Calculated properties

Within r²SCAN+rVV10, the reaction Y-O + NH3 → Y-NH2 + H-O of one molecule with one Y-O bond in Y2O3 glass (one typical site: 2.16 Å bond, attacked Y with 6 O neighbors, leaving O with 4 Y neighbors, angles to the bond 87°, 100° and 105°) (remark: a learned potential made the glass; other bonds change too; the attacked bond doesn't fully break; includes a lasting rearrangement of the glass; includes a settling of the glass itself) is found to have a zero-point contribution to the energy of reaction (referenced to the isolated molecule and pristine glass) of 0.07 eV.
A surface Hf atom (bonded to 6 O, and to C of the adsorbate; 0.9 Å below the adsorbate-free surface's top heavy atom) beside intact adsorbed AlMe2(OiPr) on clean m-HfO2(-111) (adsorption density 0.76 nm⁻²) was studied in r²SCAN on r²SCAN+rVV10 geometries, where its Bader charge on Hf in the ground state equals 2.64 e and its q_Bader(Hf) with the core hole (hole charge included) equals 2.75 e.
the gas-phase abstraction Nb(N(CH3)2)5 + H → Nb(CH3NCH2)(N(CH3)2)4 + H2 was studied in ωB97X-D3(BJ), where its Hirshfeld stockholder charge on the first product's niobium atom equals 0.71 e, its bond length d_H-H (new bond in product 2) equals 0.76 Å and its Mayer BO (new H-H bond, product 2) equals 1.00.
Within RPBE//r²SCAN+rVV10, the etch step (*O)3Si(OH) + HF(g) → (*O)2SiF(OH) + *OH (HF breaking the Si-O back bond) on amorphous SiO2 surface with 1.4 free OH/nm² (reacting Si initially has O nearest neighbors at 1.62, 1.63, 1.65 and 1.66 Å and loses its bond to the one at 1.66 Å, 1.45 nm² cell) (remark: not checked against measurements; one patch of a glass that a learned potential made; one site of one small amorphous model; the surface is metastable, as it has a lower form) is found to have a pre-reaction adsorption energy (negative = favorable) of -0.16 eV.
Within r²SCAN, an In atom (bonded to 5 O; 3.13 Å from the defect) at interstitial H (charge -1; as H on metal; nearest metals In at 1.8 Å, In at 2.0 Å, In at 2.9 Å, In at 3.1 Å and In at 3.1 Å) in In2O3 in the amorphous phase (remark: such values missed their lab check, which had only other elements; a learned potential made the glass; usually not the lowest form at this charge; includes a lasting rearrangement of the glass) is found to have a ¹¹⁵In quadrupolar coupling constant C_Q of 195 MHz and an asymmetry parameter η of the electric field gradient tensor of 0.65.
A germanium atom occupying a zirconium lattice site adjacent to a scandium atom occupying a zirconium lattice site (Ge_Zr–Sc_Zr) in baddeleyite (ZrO2) (charge 0, spin 1/2, about C1 symmetry, nucleus: O with 1 Ge at 1.86 Å and 1 Zr at 2.17 Å, with the most spin) was studied in HSE (remark: a lower, rearranged state exists), where its isotropic part of the ¹⁷O hyperfine tensor equals -54.4 MHz, its A_dip(¹⁷O) (A∥ = A_iso + 2A_dip) equals -89.7 MHz, its quadrupolar coupling constant χ of oxygen-17 equals 9.25 MHz, its η_Q equals 0.72, its integrated spin magnetization in the atom's Voronoi volume equals 0.565 electrons and its l = 0 projected spin population in the atom's PAW sphere equals 0.011 electrons.
Within HSE, N on O's site in amorphous In-Ga-Zn oxide (In:Ga:Zn = 2:3:1) (remark: a learned potential made the glass; not checked against measurements, and a related check on crystals missed; a single hole may be bound too weakly) is found to have a SD of the (+1/0) CTL over sites of 0.58 eV and a SD over sites of the (+1/0) CTL above the VBM of 0.52 eV.
2D α-In2Se3-like GaInSeTe2 with the bottom-to-top atomic sequence Te-Ga-Se-In-Te (relaxation started from the polar configuration with the tetrahedral metal site below the octahedral one) was studied in r²SCAN (remark: not checked against measurements), where its valence band maximum with respect to the top-surface vacuum level equals -5.643 eV and its CBM energy referenced to the top-surface vacuum level equals -4.922 eV.
the reaction Co(tmeda)Cl2* → CoCl2* + tmeda* on Si-terminated CoSi2(111) precovered with 16.1 Si per nm² (1.49 nm² cell, tmeda: tetramethylethylenediamine) was studied in rev-vdW-DF2 (remark: this method missed its lab check on clean surfaces' barriers; only an estimate, as no saddle converged; a reactant or product has no intact minimum), where its transition-state energy referenced to the vapor-phase reactant equals -1.39 eV.
N on O's site next to S on O's site in beta-Ga2O3 [C2/m] (charge +3, on the O site with 3 Ga at 1.84 to 1.94 Å, atom: O with 1 S at 1.66 Å and 2 Ga at 1.93 to 2.26 Å, 1.7 Å from the defect) was studied in PBEsol ΔSCF on r²SCAN geometries (remark: such values missed their lab check), where its O 1s binding energy shift with respect to the corresponding site in the pristine bulk equals 2.41 eV and its O 1s XPS chemical shift vs. the mean of all oxygen sites in the defect-free crystal equals 2.19 eV.
the reaction HfCpNCl2* + H* → HfCpNCl* + HCl* on Hf/N-terminated HfN(100) was studied in optB88-vdW//rev-vdW-DF2 (remark: the same calculation in rev-vdW-DF2 missed its lab check; freeing the products takes more than this barrier; only an estimate, as no saddle converged; a reactant or product has no intact minimum), where its activation barrier with respect to the separately adsorbed reactants equals 2.15 eV.
An O atom (neighbours Ga at 1.84 Å (which has 4 O), Zn at 2.02 Å (5 O), Zn at 2.04 Å (4 O); 2.44 Å from the defect) at interstitial H (charge -1; as H on metal; nearest metals Zn at 1.7 Å, Ga at 2.0 Å, Zn at 2.0 Å, Ga at 3.1 Å and Zn at 3.2 Å) in amorphous multicomponent oxide with In, Ga and Zn cations in a mole ratio of 2:1:2 was studied in r²SCAN ΔSCF (remark: not checked against measurements; a learned potential made the glass; usually not the lowest form at this charge; without the cell's charged background, about 0.2 eV higher per unit of positive charge), where its O 1s core-level binding energy shift relative to the O average in the defect-free film equals -0.66 eV.
A gold atom occupying a boron lattice site (Au_B) in c-BP was studied in G0W0 from r²SCAN + r²SCAN relaxation energies (remark: spin-orbit coupling matters here, and is left out; less sure for a partly filled d or f shell; a charge may not be stable; not converged with the cell's size; not checked against measurements), where its (2+/+) charge transition level above the VBM equals -0.07 eV.
Within r²SCAN, Zn2SnO4 (P4122) doped to 3.1×10²¹ cm⁻³ with F on the O sublattice (6.25% of sites) (periodic array of neutral dopants, site beside 3 Zn and 1 Sn, at the undoped r2SCAN lattice, site symmetry 1) (remark: the same calculation in HSE06 missed its lab check; another form is close in energy, and other methods may prefer it) is found to have a relative change in optical effective mass due to spin-orbit coupling for the undoped host with rigid bands at the same electron density of 0.0 %.
the transition state of the gas-phase protolysis TaBr5 + HN(CH3)2 → Ta(N(CH3)2)Br4 + HBr (singlet path) was studied in ωB97X-D3(BJ), where its r_Ta–Br (breaking bond) equals 3.88 Å, its Mayer bond order of the scissile tantalum–bromine bond equals 0.17, its r_H–N (breaking bond) equals 1.10 Å, its Mayer bond order of the scissile hydrogen–nitrogen bond equals 0.67, its bond-forming Ta···N distance equals 2.19 Å and its Mayer bond order of the developing tantalum–nitrogen bond equals 0.67.
Within r²SCAN+rVV10, a (0001) slab in vacuum with 6 cation layers cleaved from bulk wurtzite GaN (space group P6_3mc) (2×2 supercell, 1 Cl⁻ adsorbed on the positive surface and as many H⁺ on the negative surface per 35 Å² cell) (remark: not checked against measurements; without spin, though a triplet is lower in r2SCAN+rVV10; it may have no barrier to the lower form; only metastable) is found to have a polar displacement at the film centre normalised to bulk, projected on the bulk polarisation direction of 89 %, a magnitude of the in-plane relative cation–anion displacement in the middle of the slab of 0.000 Å and a cation off-centering with respect to the anion sublattice in the middle of the film, toward the positive face of 0.571 Å.
Within HSE06 on r²SCAN geometries, an O atom (bonded to 1 In, 1 Ga and 2 Zn; 2.72 Å from the defect) at an O vacancy with one H 2.5 Å away (charge +1; as H on metal; the missing O was bonded to 3 Ga; the metals nearest to the vacant site are Ga at 1.8 Å, Ga at 2.2 Å, Ga at 2.3 Å, Zn at 2.8 Å and Ga at 3.1 Å) in amorphous multicomponent oxide with In, Ga and Zn cations in a mole ratio of 1:4:1 (remark: such values missed their lab check; a learned potential made the glass) is found to have a C_Q(¹⁷O) of -3.00 MHz.
The band of the Hf-Cl stretch of Cl bonded to Hf (mixed with the wag of NH2 bonded to Si; the higher in wavenumber of 2 such; 2 modes per cell) at the reacting site after the step N-H* + HfCl4 → N-HfCl3* + HCl on β-Si3N4(10-10) with 4.5 NH2 and 4.5 NH per nm² (1.3 nm² cell) was studied in rev-vdW-DF2 (remark: not checked against measurements; the product may have lower forms; less sure, as it couples to atoms that were held), where its infrared intensity per cell for polarization perpendicular to the surface equals 33 km/mol.
Within PBEsol on r²SCAN geometries, tantalum diffusion via vacancies in hexagonal titanium aluminum nitride Ti2AlN [P6_3/mmc] (substitutional on the Al site, paired with V_Al) (remark: not checked against measurements; activation energies built on it missed their lab check) is found to have an E_m in the (001) plane of 0.91 eV and an energy of the highest solute–vacancy exchange transition state above the lowest-energy solute–vacancy pair of 0.86 eV.
a Si dangling bond (backed by three N) near the interface of Si3N4 on the polar faces of Al0.25Ga0.75N (1.0 Å into the amorphous Si3N4 from interface 2, the N face, (000-1), of Al0.25Ga0.75N against Si3N4, total charge 0, reaction: Si-H + H′2 → Si-H′ + HH′) was studied in HISS + transition-state theory with a kT/h prefactor (remark: one path at one site in one model; not checked against measurements), where its log10 k_f (k_f in s⁻¹, ZPE-corrected) at 125 °C equals -11.6, its log10 k_f (k_f in s⁻¹, ZPE-corrected) at 400 °C equals -1.3, its log10(k_rev/s⁻¹) with zero-point energy correction at 125 °C equals -20.4 and its log10(k_rev/s⁻¹) with zero-point energy correction at 400 °C equals -6.5.
the gas-phase protolysis NbH3Cp2 + HI → NbH3CpI + CpH was studied in transition-state theory with Eckart tunneling on r²SCAN-D4//ωB97X-D3(BJ) (remark: the same calculation in ωB97M-V missed its lab check on rates; one step's saddle wasn't found in DFT), where its base-10 logarithm of the limiting high-pressure rate constant k_∞ in cm³ molecule⁻¹ s⁻¹ at 100 °C equals -30.9, its base-10 logarithm of the limiting high-pressure rate constant k_∞ in cm³ molecule⁻¹ s⁻¹ at 200 °C equals -27.1, its base-10 logarithm of the limiting high-pressure rate constant k_∞ in cm³ molecule⁻¹ s⁻¹ at 300 °C equals -24.6 and its base-10 logarithm of the limiting high-pressure rate constant k_∞ in cm³ molecule⁻¹ s⁻¹ at 400 °C equals -22.9.
The recoil ejection of GaF from the surface of initially bare amorphous InGaZnO4, then modified (O replaced by 2 F: 3.4 per nm²) (kick along the outward normal to the group GaF as a whole with ligands that it shared with its neighbours, which has 2 Ga-O, 2 Ga-F and 1 F-Zn bonds to the surface and whose Ga lies 1.52 Å below the highest atom, 1.16 nm² cell at 0 K, one trajectory after a recoil of 14.89 eV) was studied in r²SCAN molecular dynamics (remark: a learned potential made the glass), where its increase in potential energy at t = 130.69 fs equals 8.08 eV.
An ordered monolayer of the thiol C4H10S (R-SH → RS* + ½ H2, R = butyl) on bare θ-TaN(0001), ending in Ta (5.38 molecules per nm², 2 per cell) was studied in BEEF-vdW on rev-vdW-DF2 geometries (remark: not checked against measurements; the uncoated surface has a lower, rebuilt form), where its reaction energy per molecule relative to the uncoated surface and gas-phase molecules (negative = favorable) equals -2.46 eV.
InSb (F-43m) with Mg on 3.12% of the In sites (4.5×10²⁰ cm⁻³) (periodic array of neutral dopants, at the undoped r2SCAN+rVV10 lattice, no spin-orbit coupling) was studied in LAK on r²SCAN geometries (remark: the same calculation in HSE06 missed its lab check), where its computed doping-induced change in the separation of the host-like conduction and valence band edges equals 0.054 eV.
Within r²SCAN, a Zn atom (bonded to 4 O; 3.80 Å from the defect) at an O vacancy holding one H (charge -1; as H on metal; the missing O was bonded to 1 In and 3 Zn; nearest metals Zn at 1.5 Å, Zn at 1.9 Å, In at 2.2 Å, Zn at 2.7 Å and Zn at 2.9 Å) in a-InZnO (In:Zn = 1:3) (remark: such values missed their lab check; a learned potential made the glass; it may ionize in a larger cell; metals trap two of the electrons, and in HSE06 such forms are almost never as stable as charge +1) is found to have a ⁶⁷Zn quadrupole coupling C_Q (eQV_zz/h) of -15.6 MHz and an asymmetry parameter η of the electric field gradient tensor of 0.71.
the wet-etch step in which H3PO4 in water breaks the Ge-O bond of Ge(OH)3-OSiH3 (cluster model of the oxide formed on SiGe) (1 M etchant, 6 more waters treated explicitly, associative channel) was studied in LC-ωPBE-D3(BJ)/SMD//B3LYP-D4 (remark: this method missed its lab check; the change with temperature is unreliable), where its log10 of the Eyring rate constant per bond (s⁻¹) at 80 °C and 1 M etchant equals 3.1 and its log10 of the Eyring rate constant per bond (s⁻¹) at 160 °C and 1 M etchant equals 2.7.
Within LC-ωPBE-D3(BJ)/SMD//B3LYP-D4, the breaking of the Si-N bond by OH⁻(aq) in SiN_x modeled as the cluster Si(OH)3-NHSiF3 (1 M etchant, 3 more waters treated explicitly, associative channel) (remark: this method missed its lab check) is found to have a Gibbs free energy of association of the separated reactants into the reactant complex at 25 °C of -17.9 kJ mol⁻¹, a Gibbs free energy difference ΔG at 25 °C of transition state 1 (Si-O formation accompanied by H transfer) with respect to the sum of the isolated reactants of 44.5 kJ mol⁻¹, a ΔG_IM relative to the sum of the isolated reactants (adduct intermediate, T = 25 °C) of 8.7 kJ mol⁻¹ and a ΔG_PC relative to isolated reactants (T = 25 °C) of -30.8 kJ mol⁻¹.
A fluorine atom occupying a sulfur lattice site adjacent to a selenium atom occupying a sulfur lattice site (F_S–Se_S) in 2H-MoS2 [P6_3/mmc] (2H polytype, at the measured lattice, charge +1, atom: F with 3 Mo at 2.21 Å and 1 S at 2.80 Å, part of the defect) was studied in PBEsol ΔSCF on r²SCAN geometries (remark: such values missed their lab check, which had only other elements; less sure, as charge may have moved towards the hole), where its F 1s XPS chemical shift vs. F on the S site (q = -1) equals 2.48 eV.
Within RPBE, interphase-boundary diffusion of Co along coincidence-matched Ru(0001)/Ti-terminated TiN(111) (16:13 coincidence cell, rotation angle 13.9°, TiN strained by 0.3% and 0.3%) (remark: the same calculation in r2SCAN missed its lab check; an idealized interface) is found to have an energy of Co in the substitutional position above its ground-state configuration there of 0.00 eV, a relative energy of the substitutional Co–vacancy pair on Ru sites, referenced to the most stable Co state there of 1.63 eV and a relative stability of the Co interstitial/interstitialcy (energy above the lowest-energy Co state there) of 2.66 eV.
the breaking of the Si-N bond by OH⁻(aq) in SiN_x modeled as the cluster SiF3-NHSiF3 (1 M etchant, 3 more waters treated explicitly, associative channel) was studied in ωB97M-V/C-PCM//B3LYP-D4 (remark: this method missed its lab check), where its Gibbs free energy of association of the separated reactants into the reactant complex at 25 °C equals -39.5 kJ mol⁻¹, its Gibbs energy change at 25 °C on going from the separated reactants to transition state 1 (Si-O formation accompanied by 2 H transfers) equals -6.5 kJ mol⁻¹, its Gibbs free energy of the first intermediate (adduct) relative to the separated reactants at 25 °C equals -108.5 kJ mol⁻¹, its Gibbs free energy change from the separated reactants to the second intermediate, an adduct, at 25 °C equals -73.3 kJ mol⁻¹, its G_rel of TS3 (breaking Si···N bond, 2 H transfers, zero at separated reactants, 25 °C) equals -23.8 kJ mol⁻¹ and its ΔG_PC relative to isolated reactants (T = 25 °C) equals -123.6 kJ mol⁻¹.
Within HSE06 on r²SCAN geometries, a Ga atom (bonded to 4 O; 3.73 Å from the defect) at an O vacancy with one H 4.1 Å away (charge +1; as H on metal; the missing O was bonded to 3 Ga; the metals nearest to the vacant site are Ga at 2.2 Å, Ga at 2.6 Å, Ga at 2.9 Å, Ga at 3.1 Å and Ga at 3.1 Å) in a-InGaO (In:Ga = 1:5) (remark: such values missed their lab check; a learned potential made the glass) is found to have a ⁷¹Ga NMR quadrupolar coupling parameter C_Q of -18.9 MHz.
Within PBE0-D3(BJ)/SMD//B3LYP-D4, the aqueous cleavage of the Si-O bond of Si(OSiH3)F2-OSiH3 (a cluster model of SiO2) by water (6 further explicit waters, in pure water, associative path) (remark: this method missed its lab check; in ωB97M-V/SMD it lies below a neighboring minimum, so is no barrier from that side) is found to have a free energy of the second transition state (2 hydrogen transfers) with respect to the isolated reactants at 25 °C of 21.7 kJ mol⁻¹.